Calculated properties

## NiSi2 (nickel disilicide) (Fm-3m, No. 225), K diffusing by the vacancy mechanism, substituting for Si, as a complex with a vacant Si site
r2SCAN results
potassium Bader net charge in the minimum-energy state: 0.62 e
m_K, lowest-energy state: 0 Bohr magnetons
relaxation volume in the lowest-energy state: 3.7 Å^3
shortest K–Ni interatomic distance in the most stable configuration: 2.41 Å
shortest K–Si interatomic distance in the most stable configuration: 3.04 Å

## ZrC (zirconium(IV) carbide) (Fm-3m, No. 225), K diffusing by the vacancy mechanism, substituting for Zr, as a complex with a vacant Zr site
r2SCAN results
q_Bader(K) at the transition state: 0.62 e
magnetic moment of K at the transition state: 0 Bohr magnetons
relaxation volume at the saddle point: 13.8 Å^3
minimum K-C distance at the transition state: 2.32 Å
minimum K-Zr distance at the transition state: 2.81 Å

## NiSi (nickel monosilicide) (Pnma, No. 62), K substituting for Ni (K_Ni)
r2SCAN results
K Bader charge: 0.55 e
local magnetic moment on K: 0 Bohr magnetons
defect relaxation volume: 22.4 Å^3
nearest K–Ni separation: 2.57 Å
nearest K–Si separation: 2.63 Å

## alpha-tin(II) oxide, K–H complex (K_Sn–H_i), charge 0, atom: K with 4 O at 2.60 to 2.79 Å, part of the defect
r2SCAN results
K Bader charge q (ground state): 0.81 e

## HfN (hafnium(III) nitride) (Fm-3m, No. 225), K diffusing by the vacancy mechanism, substituting for Hf, as a complex with a vacant Hf site
r2SCAN results
q_Bader(K) at the transition state: 0.56 e
magnetic moment of K at the transition state: 0 Bohr magnetons
relaxation volume at the saddle point: 10.0 Å^3
minimum K-N distance at the transition state: 2.34 Å
minimum K-Hf distance at the transition state: 2.47 Å

## IrSi (Pnma), K migration by the vacancy mechanism, on Si's site, paired with a vacancy of Si, axes b < a < c
r2SCAN results
remark: in the lowest pair an atom of Ir has filled the Si vacancy and left its own site empty
potassium Bader net charge in the minimum-energy state: 0.66 e
m_K, lowest-energy state: 0 Bohr magnetons
relaxation volume in the lowest-energy state: 5.7 Å^3
shortest K–Ir interatomic distance in the most stable configuration: 2.73 Å
shortest K–Si interatomic distance in the most stable configuration: 3.08 Å

## single interstitial K atom in a-TiN, geometry-optimized from the largest cavities, site average
r2SCAN results
remark: a learned potential made the glass
q_Bader(K) at the energy minimum: 0.65 e
Bader volume of K at rest: 13.9 Å^3
local moment on the K atom at its resting site: 0 Bohr magnetons
equilibrium distance between K and the closest atom: 2.39 Å